Calculated properties

Q: What does HSE06 on r2SCAN geometries give for an O atom (bonded to 1 In and 2 Zn; 2.79 Å from the defect) at an O vacancy (charge 0; the missing O was bonded to 2 In and 2 Zn; nearest metals In at 1.5 Å, In at 2.0 Å, Zn at 2.5 Å, Zn at 2.9 Å and Zn at 3.0 Å) in amorphous In-Zn oxide (In:Zn = 1:3) (remark: such values missed their lab check; a learned potential made the glass; includes a lasting rearrangement of the glass)?
A: The NQCC C_Q for ¹⁷O is 3.65 MHz.

Task: estimate the LAK on r2SCAN geometries result for an O atom (bonded to 1 In, 2 Ga and 1 Zn; to 1 In, 1 Ga and 1 Zn without the defect; 3.60 Å from the defect) at an O vacancy holding one H (charge +1; as H on metal; the missing O was bonded to 2 Ga and 2 Zn; nearest metals Zn at 1.7 Å, Ga at 1.9 Å, Ga at 2.3 Å, Zn at 2.4 Å and Ga at 3.4 Å) in In-Ga-Zn oxide (amorphous, 1:3:2 metal atomic ratio) (remark: such values missed their lab check; a learned potential made the glass).
Answer: NQCC C_Q for ¹⁷O -2.75 MHz

Q: What does HSE06 on r2SCAN geometries give for C on Si's site at the Si core of the basal 90° Shockley partial in SiC (carborundum) [P63mc, no. 186] (4H polytype, Burgers vector 1/3⟨1-100⟩, line along ⟨11-20⟩, glide plane (0001), core structure: glide set, with the single-period reconstruction, one defect per 12.3 Å of line) (remark: not checked against measurements)?
A: The lowest-formation-energy charge state in the dislocation core, E_F at midgap is 0.00 e, the stable q (bulk site, E_F − E_V = E_g/2) is 0.00 e, the (+2/+1) transition level above the bulk valence band maximum for the defect at the dislocation core is 1.16 eV, the (+1/0) transition level above the bulk valence band maximum for the defect at the dislocation core is 1.45 eV and the (0/-2) transition level above the bulk valence band maximum for the defect at the dislocation core is 2.54 eV.

Q: What does HSE06 give for the C-for-Si substitution in the near-interface region of the Al2O3/4H-SiC(0001) stack (1.0 Å into the 4H-SiC from interface 1, the Si face, (0001), of 4H-SiC against Al2O3, at a site bonded to 3 C + 1 O) (remark: one site in one model; shallow levels aren't counted; includes a wider rearrangement of the stack)?
A: The favoured charge state with the Fermi energy at the 4H-SiC VBM is 0.00 e and the equilibrium charge state at E_F = E_C in 4H-SiC is -2 e.

Task: estimate the r2SCAN+rVV10 result for the etch step (*Si)SiF3 + F2(g) → *SiF + SiF4(g) (F2 breaking the last Si-Si back bond; once the site has reacted with 2 HF) on H-covered Si(110) with one adatom bound to each topmost Si (1.25 nm² cell) (remark: may include the relief of strain in an etched pit).
Answer: shift in the out-of-plane dipole per cell relative to the pre-step surface (positive toward vacuum, after reaction and loss of any volatile product) 0.12 e Å

Task: estimate the PBEsol result for a single Bi adatom on Pd(100).
Answer: nearest-neighbour distance to Pd at the preferred adsorption site 2.66 angstrom, vertical adatom height in the most favourable adsorption site, referenced to the clean surface's outermost atom 1.80 angstrom, Bader charge q in the most favorable site 0.58 e and absolute Hirshfeld spin moment of the adatom at its most stable site 0.00 Bohr magnetons

Task: estimate the r2SCAN result for ruthenium substituting for gallium in zinc-blende gallium(III) phosphide (in its lowest form at each charge) (remark: not checked against measurements).
Answer: Ω_rel for q = +1 with E_F at the valence-band maximum -3.1 Å3, V_rel (q = +1, E_F = CBM) -6.1 Å3, linear strain dependence of the formation energy under in-plane biaxial tension on (001), defect charge +1, Fermi level pinned at the valence band edge 19 meV/% and dE_f/dε (uniaxial stress ∥ [110], tensile ε > 0, q = +1, E_F = E_VBM) 9 meV/%

Task: estimate the r2SCAN+rVV10 result for an N atom (in C8H19HfN2O2; bonded to 2 C and Hf; one of 2 alike) of the adsorbed product of the step O-Hf(NEtMe)3* + AcOH → O-Hf(NEtMe)2(OAc)* + HNEtMe (earlier: Hf(NEtMe)4 binds at O-H and loses NEtMe as HNEtMe) on α-cristobalite SiO2(101) surface with 4.9 single silanol groups per nm² (coverage 0.61 per nm²) (remark: the product may have lower forms).
Answer: shortest N–C bond length 1.45 angstrom, largest bonded N–C distance 1.46 angstrom, r(N-Hf) 2.02 angstrom and vertical distance above the highest heavy atom of the adsorbate-free surface 2.0 angstrom

Task: estimate the r2SCAN result for O at the Σ9 (221)[1-10] symmetric tilt boundary in face-centred cubic Ir (substituting for Ir, 1.13 solute atoms per nm²).
Answer: shortest O-Ir contact 2.02 angstrom, Bader charge of the O solute -0.82 e and segregation-induced normal expansion of the grain boundary, relative to the undecorated boundary -0.01 angstrom

Q: What does optB88-vdW//rev-vdW-DF2 give for the reaction Mo((CH3)3CN)2(N(CH3)2)2* → Mo((CH3)3CN)2(CH3NCH2)(N(CH3)2)* + H* on Mo(321) precovered with 5.4 CO per nm² (1.67 nm² cell) (remark: the same calculation in rev-vdW-DF2 missed its lab check on clean surfaces' barriers; the barrier may be far too high, as the path may not begin at the reactant's lowest pose; the clean surface's value is doubtful)?
A: The transition-state destabilization relative to the clean surface, both energies referenced to the gas (positive = less stable) is 1.57 eV.

Task: estimate the RPBE on rescaled PBEsol geometries result for a (30-31) slab of Co (cobalt metal) [P63/mmc, no. 194] (unreconstructed, terrace ending in a close pair of planes, vicinal to (10-10), second lowest-energy edge termination in PBEsol, whose least coordinated atom is Co with 6 neighbours) (remark: not checked against measurements).
Answer: surface energy σ 2.26 J/m2
When Co (phase not stated) is measured, the mean surface energy is 2.282 J/m² (high temperature, printed temperature unit doubtful).

Task: estimate the ωB97X-D3(BJ) result for the first-order saddle point on the gas-phase protolysis pathway from MoO(NH2)2Cl2 + NH3 to MoO(NH2)3Cl + HCl (singlet path, step 1 of 2).
Answer: r(H–Cl) for the bond made in the reaction 1.99 angstrom and MBO(H–Cl) for the bond formed during the reaction 0.25

Q: What does r2SCAN+rVV10 in VASP give for Mo(CO)6 adsorbed on bare TiN(111), ending in Ti (coverage 1.08 per nm², intact) (remark: this method missed its lab check; the slab's magnetism is unchecked; the slab's magnetism is probably much exaggerated)?
A: The electronic adsorption energy ΔE_ads, exothermic negative is -10.16 eV.

Q: What does ωB97M-V//ωB97X-D3(BJ) give for the gas-phase insertion WOF4 + SiF2 → WO(SiF3)F3?
A: The Eckart tunneling coefficient of the highest-lying transition state at 100 °C is 1, the Eckart tunneling coefficient of the highest-lying transition state at 200 °C is 1, the Eckart tunneling coefficient of the highest-lying transition state at 300 °C is 1 and the Eckart tunneling coefficient of the highest-lying transition state at 400 °C is 1.

Task: estimate the HSE06 ΔSCF result for an O atom (bonded to 1 Si at 1.64 Å, 1 Hf at 2.15 Å and 1 Zr at 2.21 Å; 3.0 Å from the defect's centre; 0.1 Å into the orthorhombic Hf0.5Zr0.5O2 from the interface) at an O vacancy with added F (charge +1; 0.7 Å into the orthorhombic Hf0.5Zr0.5O2 from the interface) in a stack of (100)-oriented orthorhombic Hf0.5Zr0.5O2 on amorphous SiO2 (remark: atoms' shifts narrowly missed their lab check; one small model of the interface; the alloy is an ordered stand-in).
Answer: O 1s binding energy shift with respect to the same atom without the defect 0.37 eV

Task: estimate the LAK on r2SCAN geometries result for an O atom (bonded to 2 Ga and 1 Zn; 3.08 Å from the defect) at an O vacancy with one H 2.5 Å away (charge +1; as H on metal; the missing O was bonded to 3 Ga; the metals nearest to the vacant site are Ga at 1.8 Å, Ga at 2.2 Å, Ga at 2.3 Å, Zn at 2.8 Å and Ga at 3.1 Å) in In-Ga-Zn oxide (amorphous, 1:4:1 metal atomic ratio) (remark: such values missed their lab check; a learned potential made the glass).
Answer: NQCC C_Q for ¹⁷O 4.31 MHz

Q: What does r2SCAN + Kubo-Greenwood on PBEsol geometries give for randomly placed Si vacancies in FeSi2 [P4/mmm] (6.2 per 100 lattice sites, or 9% of the Si sites, begun with parallel moments, atoms at rest, averaged over directions) (remark: the host has few or slow carriers, so it may be off severalfold; some moments ended antiparallel, which may not be the lowest order; not fully relaxed; this functional tends to overestimate metals' moments)?
A: The ρ_0↑ (↑ = spin parallel to the starting moments) is 270 μΩ-cm and the residual resistivity ρ_↓ of the spin channel antiparallel to the initial magnetic moments is 400 μΩ-cm.

Task: estimate the LDA result for wurtzite GaN with Mg on 8.33% of the cation sites and Hf on 8.33% of the cation sites ((0001) film at +2% biaxial strain, one quasi-random Ga40Mg4Hf4N48 cell, uniform polarization reversal through the layered hexagonal structure) (remark: the same calculation in r2SCAN+rVV10 missed its lab check; real films switch at far lower fields).
Answer: intrinsic coercive field from the maximum slope of the switching path, forward 28.2 MV/cm and intrinsic coercive field from the maximum slope of the switching path, backward 27.9 MV/cm

Q: What does PBEsol on r2SCAN+rVV10 geometries give for an MFM capacitor at 0 V (ferroelectric: Pca21 Hf0.5Zr0.5O2 (001), both electrodes: Mo (001)) (8 cation planes thick, ordered alloy, bcc Mo strained to fit the film, abrupt single-domain model, polarization counted from cubic fluorite) (remark: the same calculation in r2SCAN+rVV10 missed its lab check; the electrode is strained by up to 5.6%; includes any change in the interface's bonding)?
A: The change in the interfacial barrier E_C − E_F on ferroelectric switching (P away from minus toward the electrode) is -0.41 eV.

Task: estimate the optB88-vdW//rev-vdW-DF2 result for the HCl* to Cl* + H* step over Si-terminated NbSi2(10-12) pre-covered by O at 13.7 per nm² (1.53 nm² cell) (remark: not checked against measurements; the surface itself rearranges; the layer rearranges into a lower form than its reference; an adsorbed state may be short-lived; only a state on top of the layer, and a chemisorbed one may have been missed; the layer has a lower arrangement that the search missed; may include a further rebuilding of the surface).
Answer: reaction energy for separately adsorbed reactants and products -2.25 eV

Q: What does PBEsol ΔSCF on r2SCAN+rVV10 geometries give for a Si atom (bonded to 3 H and N; one of 2 alike) of intact adsorbed trisilylamine on TiO2(001) (anatase, hydroxylated, terminal OH at 4.7 nm⁻²) (coverage 0.78 per nm²) (remark: its lab check passed, but had no case like this; the real surface's full reconstruction is left out)?
A: The Si 2p3/2 BE (vs. E_vac of the adsorbate-free surface, one-point calibration to experiment) is 106.34 eV.

Q: What does PBEsol ΔSCF on r2SCAN+rVV10 geometries give for a C atom (bonded to H and 2 C) of intact adsorbed hexafluoroacetylacetone (enol) on fluorinated wurtzite ZnO(10-10), with 11.9 F per nm² (coverage 0.75 per nm²) (remark: not checked against measurements; the surface is metastable, as it has a lower form; at best metastable, as a reacted form is lower; a bond of the surface opens; less sure, as electrons probably drifted into a level that the hole pulls down)?
A: The ΔBE(C 1s) vs. C bonded to H and 2 C in Hhfac(g) is 0.00 eV.

Task: estimate the r2SCAN on HSE06 geometries result for the complex formed by lithium substituting for gallium and arsenic substituting for nitrogen in α-gallium(III) nitride (charge +1, spin 1/2, about C1 symmetry, nucleus: Ga with 4 N at 1.93 to 1.97 Å and 1 Li at 2.58 Å, 4.12 Å from the atom with the most spin) (remark: a lower, rearranged state exists; the isotropic part lacks core polarization; in a test radical the isotropic part was over 25% off the all-electron value).
Answer: isotropic hf interaction constant a of ⁶⁹Ga -25.6 MHz and ⁶⁹Ga anisotropic hyperfine parameter b (A∥ = a + 2b) 1.88 MHz

Q: What does ωB97M-V/SMD//B3LYP-D4 give for Ge-Ge scission by HF2⁻(aq) (Ge model cluster: Ge(OH)2F-GeH3) (3 further explicit waters, etchant at 1 mol/L, associative path) (remark: this method missed its lab check; the change with temperature is unreliable; B3LYP-D4 and ωB97M-V disagree, so the saddle may be misplaced; ωB97M-V's barriers for Ge and SiGe are far above those from measured etch rates)?
A: The Gibbs free energy barrier at 80 °C (largest rise from the reactants or any preceding minimum) is 143.1 kJ/mol and the log10 of the per-bond transition state theory rate in s⁻¹ at 80 °C in 1 M etchant is -8.3.

Q: What does rev-vdW-DF2 give for AlCpI adsorbed on Al-terminated Ni2Al3(10-11)?
A: The net Bader charge of the adsorbate is -1.85 e, the ΔΦ_ads at an area of 1.21 nm² per adsorbate is 0.12 eV and the largest harmonic frequency of the adsorbed species is 3079 cm-1.

Q: What does PBEsol give for antipolar orthorhombic Pbca ZrO2 with an indium cation fraction of 6.25% and a compensating oxygen-vacancy concentration of 1.56% of O sites (clamped to the polar phase's (001) plane at +2% biaxial strain, in its own lowest orientation, one quasi-random Zr30In2O63 cell) (remark: not checked against measurements)?
A: The shortest axis of the pseudocubic unit cell is 4.951 angstrom, the b_pc (a_pc ≤ b_pc ≤ c_pc) is 5.161 angstrom and the longest pseudocubic lattice constant is 5.362 angstrom.

Q: What does RPBE//rev-vdW-DF2 give for the reaction SiH3CH3* → CH3* + SiH3* on Si-terminated PtSi(011) (axes b < a < c) precovered with 5.1 F per nm² (1.58 nm² cell) (remark: not checked against measurements; it may split as it lands; the surface itself rearranges; the layer rearranges into a higher form than its reference, and a lower one may exist)?
A: The reaction energy for separately adsorbed reactants and products is 0.32 eV.

Task: estimate the RPBE on r2SCAN geometries result for dissolved Na in WN (tungsten mononitride) [Pm-3m, no. 221] (rich limits set by the pure elements or spontaneous vacancies, ignoring other compounds) (remark: not checked against measurements).
Answer: activation energy for interstitial diffusion at equilibrium under W-rich conditions, referenced to the most stable site 6.49 eV and activation energy for interstitial diffusion at equilibrium under N-rich conditions, referenced to the most stable site 6.49 eV

Q: What does G0W0@ωB97X-D3(BJ)//ωB97X-D3(BJ) give for gaseous tBu-amd (name: the neutral radical of the N,N'-di-tert-butylacetamidinato ligand) (remark: not checked against measurements)?
A: The binding energy of the occupied level numbered 31 from the HOMO, degenerate sets counted once is 27.2 eV and the binding energy of the occupied level numbered 32 from the HOMO, degenerate sets counted once is 28.9 eV.

Task: estimate the HSE06 on r2SCAN geometries result for an O atom (bonded to 2 Ga and 1 Zn; 2.77 Å from the defect) at interstitial H (charge -1; as a hydroxyl; nearest metals Zn at 2.4 Å, Zn at 2.4 Å, Ga at 2.6 Å, In at 2.7 Å and Ga at 3.0 Å) in In-Ga-Zn oxide (amorphous, 1:3:6 metal atomic ratio) (remark: such values missed their lab check; a learned potential made the glass; metals trap two of the electrons, and in HSE06 such forms are almost never as stable as charge +1; includes a lasting rearrangement of the glass).
Answer: NQCC C_Q for ¹⁷O 5.58 MHz

Task: estimate the HSE06 on r2SCAN geometries result for an O vacancy holding one H (charge 0; as H on metal; the missing O was bonded to 2 Ga and 1 Zn; nearest metals Ga at 1.7 Å, Ga at 1.8 Å, Zn at 2.0 Å, Zn at 3.8 Å and In at 3.8 Å) in InGaZnO4 in the amorphous phase (remark: not checked against measurements; a learned potential made the glass; it may ionize in a larger cell; this form is never the stable one in HSE06).
Answer: rms EPR linewidth ΔB_rms (whole pattern, In, Ga and H hyperfine structure) 87.5 mT, standard deviation of the full EPR spectrum due to In, Ga and H hyperfine splittings excluding the largest-contributing nucleus 7.0 mT and spin delocalization (participation ratio, fraction of the ~170-atom cell) 0.032

Q: What does PBEsol ΔSCF on r2SCAN+rVV10 geometries give for a Si atom (bonded to 3 H and Si, and to O and Hf of the surface) of intact adsorbed Si2H6 on clean (001)-oriented monoclinic HfO2 surface (coverage 0.95 per nm²) (remark: not checked against measurements; the surface is metastable, as it has a lower form; at best metastable, as a reacted form is lower; a bond of the surface opens)?
A: The Si 2p3/2 core-level shift with respect to Si bound to 3 H and another Si in gaseous Si2H6 is 0.21 eV.